DFT-PBEsol gives BaSrPBr (R3m) (remark: doubtful) a static dielectric constant of 14.

r2SCAN+D3(BJ) predicts that Li2BaSnO4 (I-42m) has a static dielectric constant of 10.

DFT-PBEsol predicts that BaAg2SiS4 (I-42m) has a static dielectric constant of 11.

DFT-r2SCAN gives Ga2SiO5 (Pnnm) a static dielectric constant of 9.

DFT-PBEsol gives ordered Cu2SiS2Te0.5Se0.5 (Cm) (remark: doubtful) a static dielectric constant of 12.

DFT-PBEsol gives MgGeN2 (I-42d) a static dielectric constant of 9.

DFT-r2SCAN predicts that ordered KBr0.5Cl0.5 (Cmmm) has a static dielectric constant of 3.

DFT-PBEsol predicts that Li2ThSnSe4 (P2/m) (-3% (001) biaxial strain) (remark: doubtful) has a static dielectric constant of 31.

DFT-PBEsol gives KCu3Se2 (P-3m1) a static dielectric constant of 9.

DFT-r2SCAN predicts that Y6WO12 (R-3) has a static dielectric constant of 22.

DFT-r2SCAN gives Ba2MgP2 (Cmc21) a static dielectric constant of 16.

DFT-PBEsol gives BeZnHgTe3 (Cc) (remark: doubtful) a static dielectric constant of 14.

DFT-PBEsol predicts that Ba2AlTaO6 (Fm-3m) has a static dielectric constant of 24.

DFT-r2SCAN predicts that Sr2Ca4Te3Se3 (C2/m) has a static dielectric constant of 12.

r2SCAN+D3(BJ)-ATM predicts that hexagonal delafossite ScCuO2 has a static dielectric constant of 12.

r2SCAN+D3(BJ)-ATM predicts that CsKRbBiF6 (R3) has a static dielectric constant of 7.

DFT-PBEsol gives LiHfRhGe (F-43m) a static dielectric constant of 27.

DFT-r2SCAN gives NaLi2AcP2 (P-3m1) (-4.5% (0001) biaxial strain) a static dielectric constant of 22.

DFT-PBEsol gives ordered TiPtGe0.5Si0.5 (R3m) (remark: doubtful) a static dielectric constant of 24.

DFT-r2SCAN predicts that ordered Si0.5Ge0.5O2 (Pnc2) has a static dielectric constant of 12.

DFT-PBEsol gives Sr2Al2Si2P3N3 (P1) a static dielectric constant of 15.

DFT-r2SCAN predicts that Rb4HClBr2 (P2/m) has a static dielectric constant of 6.

DFT-r2SCAN gives matlockite-type BaFCl (P4/nmm) (+2.4% shear, axes [001] and [110]) a static dielectric constant of 8.

DFT-PBEsol gives Cu4TiTe4 (I-42m) (remark: doubtful) a static dielectric constant of 14.

DFT-PBEsol gives Al2Te3 (Cc) a static dielectric constant of 11.

DFT-PBEsol gives CaMgPt2O6 (R3) (remark: doubtful) a static dielectric constant of 15.

DFT-PBEsol gives CsRb2LiF4 (Imm2) a static dielectric constant of 9.

DFT-PBEsol gives Ag4TiTe2S2 (C2) a static dielectric constant of 11.

r2SCAN+D3(BJ) gives Rb2PdS2 (Immm) a static dielectric constant of 8.

DFT-r2SCAN predicts that Cs2SrCl4 (I4/mmm) (on the lattice of Cs2CaCl4) has a static dielectric constant of 9.

Experimentally, BeO (P63mc) has a static permittivity of 6.4 (298 K, at 10 GHz). DFT-PBEsol gives wurtzite BeO (P63mc) a static dielectric constant of 7.

r2SCAN+D3(BJ)-ATM gives VNO2F6 (Cmmm) a static dielectric constant of 6.